{"formula": "Ga4C3", "sg": "C2/m", "xc": "hybrid DFT (HSE06)", "median photon energy of the optical transitions [eV]": 5.774}